{"compound": "diamond-cubic Ge", "space_group": "Fd-3m", "system": "S on Ge's site next to a vacancy of Ge", "method": "HSE06", "binding energy (positive if they attract) (S_Ge(+2) + v_Ge(-1) → S_Ge–v_Ge(+1)) [eV]": 1.97, "binding energy (positive if they attract) (S_Ge(+1) + v_Ge(-1) → S_Ge–v_Ge(0)) [eV]": 2.25, "binding energy (positive if they attract) (S_Ge(+1) + v_Ge(-2) → S_Ge–v_Ge(-1)) [eV]": 2.31, "binding energy (positive if they attract) (S_Ge(0) + v_Ge(-2) → S_Ge–v_Ge(-2)) [eV]": 2.29}
{"compound": "Al2Si2O5(OH)4", "space_group": "No. 9", "method": "r2SCAN+rVV10", "formation energy [eV/atom]": -2.46, "measured": "formation enthalpy -4118.8 kJ/mol (dickite, 298.15 K)"}
{"compound": "YSc3O6", "space_group": "No. 206", "system": "V_Y defect", "method": "r2SCAN with HSE06 band edges", "transition level above valence band (+2/+1) [eV]": 0.90, "transition level below conduction band (+2/+1) [eV]": 4.51, "transition level above valence band (+1/0) [eV]": 1.13, "transition level below conduction band (+1/0) [eV]": 4.28, "transition level above valence band (-2/-3) [eV]": 1.75, "transition level below conduction band (-2/-3) [eV]": 3.66}
{"compound": "NaPrTe2", "space_group": "No. 227", "system": "Zr_Pr defect", "method": "r2SCAN+rVV10 with HSE06 band edges", "remark": "further charges may be stable", "emission width at 300 K (hole capture at charge 0) [eV]": 0.26}
{"compound": "BiGaTeO6", "space_group": "No. 149", "system": "F_O defect", "method": "HSE06", "transition level above valence band (+1/-1) [eV]": 2.19, "transition level below conduction band (+1/-1) [eV]": 1.39}
{"compound": "Ta2Mo2O11", "space_group": "R-3m", "system": "O vacancy, site 18h at 0.16 0.84 0.08", "method": "r2SCAN+rVV10 with HSE06 band edges", "remark": "further charges may be stable", "transition level above valence band (+2/+1) [eV]": 3.30, "transition level below conduction band (+2/+1) [eV]": 0.73}
{"compound": "AgInAl4Te8", "space_group": "C2", "system": "(001) surface, ending in Te over Al, Te, Te and InAl, from the bulk band edges", "method": "HSE06", "electron affinity [eV]": 4.18}
{"compound": "CoNbO4", "space_group": "No. 12", "method": "r2SCAN", "formation energy [eV/atom]": -2.20}
{"compound": "MgHgSn2P4", "space_group": "No. 82", "system": "vanadium-on-tin substitution, 2d position, fractional coordinates 0, 0.5, 0.75", "method": "r2SCAN+rVV10 with HSE06 band edges", "zero phonon line (hole capture at charge -1) [eV]": 0.75, "relaxation energy (hole capture at charge -1) [eV]": 0.11, "emission peak if radiative (hole capture at charge -1) [eV]": 0.64, "emission width at 300 K (hole capture at charge -1) [eV]": 0.18}
{"compound": "Ta2AuAl(101) slab", "space_group": "No. 139", "system": "terminated by a half layer of Au over Ta", "method": "r2SCAN", "work function [eV]": 4.23}
{"compound": "c-Si", "system": "(Ga_Si–Li_i) defect complex", "method": "HSE06", "remark": "shallow levels aren't counted", "only stable charge [e]": 0}
{"compound": "Ba3TiS5", "space_group": "No. 140", "system": "Ba_i defect", "method": "r2SCAN+rVV10 with HSE06 band edges", "remark": "further charges may be stable", "transition level above valence band (+2/+1) [eV]": 1.59, "transition level below conduction band (+2/+1) [eV]": 0.62}